DFT results

| Formula | System | Method | Remark | D(0 K) [eV] |
|---|---|---|---|---|
| dissociation of gas-phase MgI(NH2)⁺ into Mg(NH2)⁺ and I | - | ωB97M-V//ωB97X-D3(BJ) | not checked against measurements | 1.68 |
| gas-phase dissociation Rh(acac)2⁺ → Rh(acac)⁺ + acac | acac: acetylacetonato | ωB97M-V//ωB97X-D3(BJ) | not checked against measurements; a ground state's spin is unsure | 3.40 |
| gas-phase dissociation SiF4(NH3)⁺ (in loosely held pieces) → SiF3(NH3)⁺ + F | - | ωB97M-V//ωB97X-D3(BJ) | not checked against measurements | 2.20 |
| gas-phase dissociation Co(tBu-dad)⁻ → Co + tBu-dad⁻ | tBu-dad: 1,4-di-tert-butyl-1,4-diazabutadiene | ωB97M-V//ωB97X-D3(BJ) | not checked against measurements; a ground state's spin is unsure | 2.73 |
| dissociation of NbO⁻ into Nb and O⁻ in the gas phase | - | ωB97M-V//ωB97X-D3(BJ) | not checked against measurements; unsure, as CCSD(T) disagrees | 7.06 |
| the gas-phase dissociation RuF(CO)2⁺ → Ru(CO)2 + F⁺ | - | ωB97M-V//ωB97X-D3(BJ) | not checked against measurements; a ground state's spin is unsure | 13.32 |
| dissociation of RhCl⁻ into Rh and Cl⁻ in the gas phase | - | ωB97M-V//ωB97X-D3(BJ) | not checked against measurements; spin-contaminated; a ground state's spin is unsure; an atom's spin-orbit lowering may be too small | 1.66 |
| formation of CHClI⁻ and Cl from the weakly bound fragment complex CHCl2I⁻ in the gas phase | - | ωB97M-V//ωB97X-D3(BJ) | not checked against measurements | 3.04 |